DFT results

Q: What does hybrid DFT (HSE06) give for Lu3GaO6 [R3]?
A: The theoretical min. direct gap is 5.718 eV.

Task: estimate the vdW-DF2 result for a sheet of WSe2 (remark: without LO-TO splitting).
Answer: highest optical phonon frequency at Γ 269 cm-1

Q: What does DFT (r2SCAN) give for Pb3C2Ge [P3m1] (remark: doubtful: it includes the strain energy of another functional's geometry)?
A: The formation enthalpy is 1.1 eV per atom.

Q: What does DFT (PBE) give for anti-CdI2-type tantalum hemicarbide (+2% (0001) biaxial strain)?
A: The DOS within ~0.2 eV of EF is 0.255 states/eV per atom, the Fermi-surface average of vF is 4.246 10⁵ m/s, the energy relative to the unstrained structure is 18.31 meV/atom and the mean in-plane stress (negative in compression) is 10.23 GPa.

Q: What does DFT (PBE) give for BaSrF2Cl2 [No. 74]?
A: The theoretical band-gap energy is 5.7 eV.

Q: What does DFT (PBEsol) give for LaYH6O6 [No. 174] (-1.2% (0001) biaxial strain)?
A: The theoretical min. direct gap is 3.716 eV.

Task: estimate the HSEsol result for sodium peroxide (NaO) [No. 131].
Answer: theoretical band-gap energy 0.0 eV

Task: estimate the HSE06@PBE result for Mg3Se2S [Imm2].
Answer: theoretical min. direct gap 3.574 eV

Task: estimate the DFT (PBE) result for Hf2TaNbC4 [No. 12] (-1% (001) biaxial strain).
Answer: DOS within ~0.2 eV of EF 0.292 states/eV per atom, energy relative to the unstrained structure 4.812 meV/atom and mean in-plane stress (negative in compression) -6.597 GPa

Task: estimate the DFT (PBEsol) result for diamond-cubic germanium [No. 227].
Answer: isotropic Poisson ratio (VRH) 0.218, Vickers hardness (empirical model) 7.172 GPa, speed of sound (longitudinal, polycrystalline) 5.013 km/s, aggregate shear-wave velocity VS 3.009 km/s and ΘD (elastic) 348.5 K
In the lab, it shows a Poisson's ratio of 0.28, a Knoop hardness of 800 kgf/mm² (diamond, 298 K), a longitudinal speed of sound of 5400 m/s (low frequency), a transverse speed of sound of 3.1 km/s (293 K) and a Debye temperature of 374 K (diamond, 300 K).

Q: What does PET-OMAD-S+D3(BJ) (machine-learned potential) give for Na2LuAgI6 [No. 225]?
A: The formation enthalpy is -1.1 eV per atom.

Q: What does hybrid DFT (HSE06) give for HfSnO4 [No. 65] (+1% (001) biaxial strain)?
A: The theoretical band-gap energy is 3.8 eV.